First-principles data

In-Ga-Zn oxide (amorphous, 5:1:6 metal atomic ratio), O atom (bonded to 2 In and 2 Zn; to 2 In and 1 Zn without the defect; 2.57 Å from the defect) at interstitial H (charge -1; as H on metal; nearest metals In at 1.9 Å, Zn at 1.9 Å, Zn at 3.0 Å, In at 3.1 Å and In at 3.3 Å); HSE06 on r2SCAN geometries (remark: such values missed their lab check; a learned potential made the glass; usually not the lowest form at this charge); NQCC C_Q for ¹⁷O 3.55 MHz
a-InGaZnO4 obtained at a quenching rate of 270 K ps⁻¹, O atom (bonded to 3 Ga at 1.84 to 1.96 Å), undefected host, quenched structure no. 3; r²SCAN (remark: such values missed their lab check; a learned potential made the glass); NQCC C_Q for ¹⁷O 6.61 MHz; electric field gradient asymmetry parameter 0.26
amorphous In-Ga oxide (In:Ga = 1:1), O atom (bonded to 1 In and 3 Ga; 2.66 Å from the defect) at an O vacancy holding two H (charge 0; as two H on metals; the missing O was bonded to 1 In and 2 Ga; nearest metals Ga at 1.8 Å, In at 2.1 Å, Ga at 2.9 Å, Ga at 3.0 Å and Ga at 3.3 Å); r²SCAN (remark: such values missed their lab check; a learned potential made the glass; includes a lasting rearrangement of the glass); NQCC C_Q for ¹⁷O 2.77 MHz; electric field gradient asymmetry parameter 0.66
non-crystalline In-Zn oxide of metal composition In:Zn = 2:1, O atom (bonded to 3 In; 3.34 Å from the defect) at an O vacancy holding one H (charge -1; as H on metal; the missing O was bonded to 3 In; nearest metals In at 1.5 Å, In at 2.1 Å, In at 2.4 Å, Zn at 2.4 Å and In at 3.6 Å); r²SCAN (remark: such values missed their lab check; a learned potential made the glass; it may ionize in a larger cell; metals trap two of the electrons, and in HSE06 such forms are almost never as stable as charge +1; includes a lasting rearrangement of the glass); NQCC C_Q for ¹⁷O 3.85 MHz; electric field gradient asymmetry parameter 0.55
amorphous In-Zn oxide (In:Zn = 1:3), O atom (bonded to 2 In and 2 Zn; 3.46 Å from the defect) at interstitial H (charge -1; as a hydroxyl; nearest metals Zn at 2.0 Å, Zn at 2.2 Å, Zn at 2.6 Å, In at 2.6 Å and Zn at 2.7 Å); r²SCAN (remark: such values missed their lab check; a learned potential made the glass; it may ionize in a larger cell; metals trap two of the electrons, and in HSE06 such forms are almost never as stable as charge +1); NQCC C_Q for ¹⁷O 1.18 MHz; electric field gradient asymmetry parameter 0.57
amorphous form of In2O3, O atom (bonded to 4 In; 3.25 Å from the defect) at an O vacancy holding one H (charge +1; as H on metal; the missing O was bonded to 3 In; nearest metals In at 2.2 Å, In at 2.2 Å, In at 2.3 Å, In at 3.8 Å and In at 3.8 Å); HSE06 on r2SCAN geometries (remark: such values missed their lab check; a learned potential made the glass); NQCC C_Q for ¹⁷O 3.68 MHz
non-crystalline Ga-Zn oxide of metal composition Ga:Zn = 1:2, O atom (bonded to 1 Ga and 2 Zn; to 1 Ga and 3 Zn without the defect; 1.64 Å from the defect) at interstitial H (charge -1; as a hydroxyl; nearest metals Ga at 2.3 Å, Ga at 2.5 Å, Ga at 2.6 Å, Zn at 3.1 Å and Zn at 3.1 Å); HSE06 on r2SCAN geometries (remark: such values missed their lab check; a learned potential made the glass; metals trap two of the electrons, and in HSE06 such forms are almost never as stable as charge +1); NQCC C_Q for ¹⁷O 3.39 MHz
non-crystalline In-Ga oxide of metal composition In:Ga = 2:1, O atom (bonded to 2 In and 1 Ga; 2.48 Å from the defect) at interstitial H (charge +1; as a hydroxyl; nearest metals Ga at 2.5 Å, Ga at 2.6 Å, In at 2.7 Å, In at 2.8 Å and In at 2.9 Å); LAK on r2SCAN geometries (remark: such values missed their lab check; a learned potential made the glass); NQCC C_Q for ¹⁷O 4.90 MHz
In-Ga-Zn oxide (amorphous, 1:3:6 metal atomic ratio), O atom (bonded to 1 Ga and 2 Zn; 3.78 Å from the defect) at interstitial H (charge -1; as a hydroxyl; nearest metals Zn at 2.4 Å, Ga at 2.4 Å, Zn at 2.6 Å, Ga at 2.9 Å and Zn at 3.2 Å); LAK on r2SCAN geometries (remark: such values missed their lab check; a learned potential made the glass; it may ionize in a larger cell; metals trap two of the electrons, and in HSE06 such forms are almost never as stable as charge +1); NQCC C_Q for ¹⁷O 5.59 MHz
In-Ga-Zn oxide (amorphous, 1:1:2 metal atomic ratio), O atom (bonded to 2 In and 2 Zn; 2.55 Å from the defect) at an O vacancy holding one H (charge -1; as H on metal; the missing O was bonded to 3 In and 1 Zn; nearest metals Zn at 1.9 Å, In at 2.2 Å, In at 2.6 Å, In at 3.1 Å and Zn at 3.7 Å); LAK on r2SCAN geometries (remark: such values missed their lab check; a learned potential made the glass; metals trap two of the electrons, and in HSE06 such forms are almost never as stable as charge +1; includes a lasting rearrangement of the glass); NQCC C_Q for ¹⁷O 1.54 MHz
In-Ga-Zn oxide (amorphous, 1:4:1 metal atomic ratio), O atom (bonded to 2 Ga and 1 Zn; 2.92 Å from the defect) at an O vacancy holding one H (charge -1; as H on metal; the missing O was bonded to 3 Ga; nearest metals Ga at 1.8 Å, Ga at 2.2 Å, Ga at 2.4 Å, Ga at 2.8 Å and Zn at 3.2 Å); HSE06 on r2SCAN geometries (remark: such values missed their lab check; a learned potential made the glass; it may ionize in a larger cell; metals trap two of the electrons, and in HSE06 such forms are almost never as stable as charge +1); NQCC C_Q for ¹⁷O 5.19 MHz
non-crystalline In-Zn oxide of metal composition In:Zn = 5:1, O atom (bonded to 3 In and 1 Zn; 3.14 Å from the defect) at an O vacancy (charge 0; the missing O was bonded to 1 In and 2 Zn; nearest metals In at 1.7 Å, Zn at 1.7 Å, Zn at 2.6 Å, In at 3.5 Å and In at 3.6 Å); HSE06 on r2SCAN geometries (remark: such values missed their lab check; a learned potential made the glass); NQCC C_Q for ¹⁷O -1.95 MHz
amorphous In-Ga-Zn oxide (In:Ga:Zn = 3:2:1), O atom (bonded to 1 In, 1 Ga and 1 Zn; 2.53 Å from the defect) at an O vacancy holding two H (charge +2; as one H on metal and a hydroxyl; the missing O was bonded to 2 In and 1 Zn; nearest metals In at 1.9 Å, Zn at 2.3 Å, In at 2.6 Å, Ga at 2.9 Å and Ga at 3.3 Å); r²SCAN (remark: such values missed their lab check; a learned potential made the glass); NQCC C_Q for ¹⁷O 5.45 MHz; electric field gradient asymmetry parameter 0.15
amorphous In-Ga-Zn oxide (In:Ga:Zn = 1:3:2), O atom (bonded to 1 Ga and 2 Zn; 3.20 Å from the defect) at an O vacancy (charge 0; the missing O was bonded to 3 In and 1 Ga; nearest metals Ga at 1.7 Å, In at 2.2 Å, In at 2.5 Å, In at 2.6 Å and Zn at 3.1 Å); LAK on r2SCAN geometries (remark: such values missed their lab check; a learned potential made the glass); NQCC C_Q for ¹⁷O 3.07 MHz
non-crystalline In-Ga oxide of metal composition In:Ga = 1:5, O atom (bonded to 3 Ga at 1.85 to 1.89 Å), undefected host, quenched structure no. 1; HSE06 on r2SCAN geometries (remark: such values missed their lab check; a learned potential made the glass); NQCC C_Q for ¹⁷O 5.91 MHz
In-Ga-Zn oxide (amorphous, 3:1:2 metal atomic ratio), O atom (bonded to 2 In, 1 Ga and 1 Zn; to 2 In and 1 Ga without the defect; 2.41 Å from the defect) at an O vacancy holding one H (charge -1; as H on metal; the missing O was bonded to 2 In, 1 Ga and 1 Zn; nearest metals Ga at 1.9 Å, Zn at 1.9 Å, In at 2.1 Å, In at 2.3 Å and In at 3.7 Å); r²SCAN (remark: such values missed their lab check; a learned potential made the glass; metals trap two of the electrons, and in HSE06 such forms are almost never as stable as charge +1); NQCC C_Q for ¹⁷O 3.89 MHz; electric field gradient asymmetry parameter 0.60
non-crystalline In-Ga oxide of metal composition In:Ga = 1:2, O atom (bonded to 2 In and 2 Ga; 3.71 Å from the defect) at interstitial H (charge +1; as a hydroxyl; nearest metals Ga at 2.4 Å, Ga at 2.4 Å, Ga at 2.7 Å, Ga at 2.8 Å and Ga at 3.0 Å); r²SCAN (remark: such values missed their lab check; a learned potential made the glass; includes a lasting rearrangement of the glass; the sign means little, as η is near 1); NQCC C_Q for ¹⁷O 1.96 MHz; electric field gradient asymmetry parameter 0.93
In-Ga-Zn oxide (amorphous, 2:1:3 metal atomic ratio), O atom (bonded to 1 In and 2 Zn; 2.94 Å from the defect) at interstitial H (charge -1; as H on metal; nearest metals Ga at 1.7 Å, Zn at 2.0 Å, Zn at 2.4 Å, Zn at 2.8 Å and Zn at 3.2 Å); LAK on r2SCAN geometries (remark: such values missed their lab check; a learned potential made the glass; usually not the lowest form at this charge); NQCC C_Q for ¹⁷O 4.16 MHz
amorphous form of Ga2O3, O atom (bonded to 4 Ga; 3.07 Å from the defect) at interstitial H (charge +1; as a hydroxyl; nearest metals Ga at 2.5 Å, Ga at 2.6 Å, Ga at 2.9 Å, Ga at 3.0 Å and Ga at 3.3 Å); LAK on r2SCAN geometries (remark: such values missed their lab check; a learned potential made the glass); NQCC C_Q for ¹⁷O 3.49 MHz
amorphous In-Ga-Zn oxide (In:Ga:Zn = 2:2:1), O atom (of a hydroxyl; neighbours In at 2.15 Å (which has 5 O), In at 2.22 Å (7 O); H at 0.980 Å; 0.98 Å from the defect) at interstitial H (charge -1; as a hydroxyl; nearest metals Zn at 2.4 Å, In at 2.7 Å, In at 2.8 Å, Ga at 2.9 Å and In at 3.1 Å); r²SCAN (remark: such values missed their lab check; a learned potential made the glass; metals trap two of the electrons, and in HSE06 such forms are almost never as stable as charge +1; the sign means little, as η is near 1); NQCC C_Q for ¹⁷O -5.20 MHz; electric field gradient asymmetry parameter 0.89
amorphous In-Ga-Zn oxide (In:Ga:Zn = 2:1:1), O atom (bonded to 3 In; to 3 In and 1 Zn without the defect; 3.32 Å from the defect) at an O vacancy holding one H (charge -1; as H on metal; the missing O was bonded to 3 In and 1 Zn; nearest metals Zn at 1.8 Å, In at 2.2 Å, In at 2.7 Å, In at 2.8 Å and In at 3.4 Å); r²SCAN (remark: such values missed their lab check; a learned potential made the glass; it may ionize in a larger cell; metals trap two of the electrons, and in HSE06 such forms are almost never as stable as charge +1); NQCC C_Q for ¹⁷O 5.08 MHz; electric field gradient asymmetry parameter 0.36
non-crystalline Ga-Zn oxide of metal composition Ga:Zn = 1:5, O atom (bonded to 2 Ga and 1 Zn at 1.83 to 2.13 Å), undefected host, quenched structure no. 1; r²SCAN (remark: such values missed their lab check; a learned potential made the glass; the sign means little, as η is near 1); NQCC C_Q for ¹⁷O -5.37 MHz; electric field gradient asymmetry parameter 0.93
non-crystalline In-Zn oxide of metal composition In:Zn = 1:2, O atom (bonded to 2 In and 2 Zn; 2.74 Å from the defect) at an O vacancy holding one H (charge +1; as H on metal; the missing O was bonded to 3 In and 1 Zn; nearest metals Zn at 2.1 Å, In at 2.1 Å, In at 2.6 Å, In at 3.1 Å and In at 3.2 Å); LAK on r2SCAN geometries (remark: such values missed their lab check; a learned potential made the glass); NQCC C_Q for ¹⁷O 2.32 MHz
amorphous Ga-Zn oxide (Ga:Zn = 5:1), O atom (bonded to 3 Ga; 3.47 Å from the defect) at an O vacancy (charge +2; the missing O was bonded to 4 Ga; nearest metals Ga at 1.9 Å, Ga at 2.1 Å, Ga at 2.2 Å, Ga at 2.4 Å and Ga at 3.6 Å); r²SCAN (remark: such values missed their lab check; a learned potential made the glass); NQCC C_Q for ¹⁷O 5.47 MHz; electric field gradient asymmetry parameter 0.45
In-Ga-Zn oxide (amorphous, 4:1:1 metal atomic ratio), O atom (bonded to 3 In and 1 Ga at 1.85 to 2.54 Å), undefected host, quenched structure no. 1; LAK on r2SCAN geometries (remark: such values missed their lab check; a learned potential made the glass); NQCC C_Q for ¹⁷O -2.07 MHz
In-Ga-Zn oxide (amorphous, 1:2:1 metal atomic ratio), O atom (bonded to 2 In and 1 Ga at 1.82 to 2.10 Å), undefected host, quenched structure no. 2; LAK on r2SCAN geometries (remark: such values missed their lab check; a learned potential made the glass); NQCC C_Q for ¹⁷O 5.04 MHz
non-crystalline In-Zn oxide of metal composition In:Zn = 1:1, O atom (bonded to 3 In and 1 Zn; 3.52 Å from the defect) at interstitial H (charge +1; as a hydroxyl; nearest metals Zn at 2.4 Å, In at 2.5 Å, Zn at 2.6 Å, In at 2.7 Å and Zn at 2.7 Å); HSE06 on r2SCAN geometries (remark: such values missed their lab check; a learned potential made the glass; includes a lasting rearrangement of the glass); NQCC C_Q for ¹⁷O -1.72 MHz